{"compound": "B2AsSb", "space_group": "R3m", "system": "at 8 GPa", "method": "DFT (PBEsol)", "volume strain ε_V [%]": -5.756}
{"compound": "hexagonal tantalum diboride", "system": "at a pressure of 6 GPa", "method": "DFT (PBEsol)", "volume strain ε_V [%]": -1.800}
{"compound": "wurtzite GaN", "space_group": "P63mc", "system": "at 8 GPa", "method": "DFT (PBEsol)", "volume strain ε_V [%]": -3.827}
{"compound": "tetragonal ordered Ga₀.₅Al₀.₅N", "space_group": "P4/mmm", "system": "at a pressure of 5 GPa", "method": "DFT (PBEsol)", "volume strain ε_V [%]": -1.918}
{"compound": "rhombohedral C₂SiZr", "space_group": "R3m", "system": "at a pressure of 5 GPa", "method": "r2SCAN meta-GGA", "volume strain ε_V [%]": -2.841}
{"compound": "alpha-quartz SiO2", "space_group": "P3121", "system": "at 8 GPa", "method": "DFT (PBEsol)", "volume strain ε_V [%]": -15.15}
{"compound": "graphite (carbon)", "space_group": "P6₃/mmc", "system": "at a pressure of 2 GPa", "method": "rev-vdW-DF2", "volume strain ε_V [%]": -4.013}
{"compound": "wurtzite cadmium monosulfide", "system": "at a pressure of 3 GPa", "method": "DFT (PBEsol)", "volume strain ε_V [%]": -4.300}
{"compound": "omega-phase titanium", "system": "at a pressure of 8 GPa", "method": "DFT (PBEsol)", "volume strain ε_V [%]": -5.846}
{"compound": "tetragonal ordered ZnSe₀.₅Te₀.₅", "space_group": "P4̄m2", "system": "at a pressure of 4 GPa", "method": "DFT (PBEsol)", "volume strain ε_V [%]": -5.924}
{"compound": "α-MoB2", "space_group": "P6/mmm", "system": "at 5 GPa", "method": "DFT (PBEsol)", "volume strain ε_V [%]": -1.493}
{"compound": "rhombohedral aluminum trihydride", "space_group": "R3̄c", "system": "at a pressure of 10 GPa", "method": "DFT (PBEsol)", "volume strain ε_V [%]": -16.16}